[Si(C4H3O5)(OH)3]²⁻(aq), tetrahedral, singlet, ligand bound by 1 alcohol O; ligand, in any protonation state: L-malate by ωB97M-V/SMD//B3LYP-D4 with no outer waters → Wiberg bond order from Si to the ligand's alcohol O 0.72, minimum Si–OH Wiberg bond order 0.72, max. WBI(Si–OH) 0.76
aqueous [Si(C4H4O5)(OH)3]⁻, trigonal bipyramidal, singlet, ligand bound by 1 alcohol O and 1 carboxyl O, protonated at carboxyl O; ligand, in any protonation state: L-malate by ωB97M-V/SMD//B3LYP-D4 with no outer waters → Wiberg bond order from Si to the ligand's alcohol O 0.65, WBI(Si–O_carboxyl) 0.41, minimum Si–OH Wiberg bond order 0.61, max. WBI(Si–OH) 0.69